Calculated properties

bare, unpassivated (10-10) GaN, As atom (bonded to 3 H, and to Ga of the surface) of intact adsorbed AsH3, coverage 1.01 per nm² by PBEsol ΔSCF on r²SCAN+rVV10 geometries (remark: not checked against measurements) → As 3d5/2 core-level shift with respect to As bound to 3 H atoms in gaseous AsH3 -0.48 eV
bare, unpassivated (110) GaAs, surface As atom (bonded to 3 Ga, and to Si of the adsorbate; 0.4 Å below the adsorbate-free surface's top heavy atom) beside reacted Si2Cl6 (split into Cl5Si2 (on As) and Cl (on Ga)), coverage 0.74 per nm² by r²SCAN ΔSCF on r²SCAN+rVV10 geometries (remark: its lab check passed, but had no case like this; other products may be lower) → arsenic 3d5/2 core-electron binding energy shift (ΔCEBE) from the same level in the substrate 0.50 eV, As 3d5/2 core-level shift excluding final-state screening, relative to the same line of the substrate 0.26 eV, As 3d5/2 final-state shift vs. the substrate line 0.24 eV